CuPt$_3$O$_4$ in Pm$\bar{3}$n
functional: r2SCAN
modulus of rigidity: 43 GPa
Young modulus: 123 GPa

BaMgCdTe3 in Cmcm
functional: r2SCAN
modulus of rigidity: 9 GPa
Young modulus: 25 GPa

C2Cr2Mn in Pnma
functional: r2SCAN
modulus of rigidity: 161 GPa
Young modulus: 392 GPa

Li2Ta5Os3Ir3Al2Sn3 in C2
functional: r2SCAN
modulus of rigidity: 101 GPa
Young modulus: 260 GPa

Cs$_2$Be$_{17}$NiHf$_{18}$SnTe$_{17}$ in C2
functional: r2SCAN+rVV10
modulus of rigidity: 21 GPa
Young modulus: 52 GPa

CaCo(BO$_3$)$_2$ in R$\bar{3}$
functional: r2SCAN
modulus of rigidity: 69 GPa
Young modulus: 178 GPa

Ac$_2$GaAlO$_6$ in P4/mmm
functional: r2SCAN
modulus of rigidity: 123 GPa
Young modulus: 305 GPa

Gd$_4$SiO$_4$(AsO$_4$)$_3$ in P$\bar{4}$m2
functional: r2SCAN
modulus of rigidity: 51 GPa
Young modulus: 135 GPa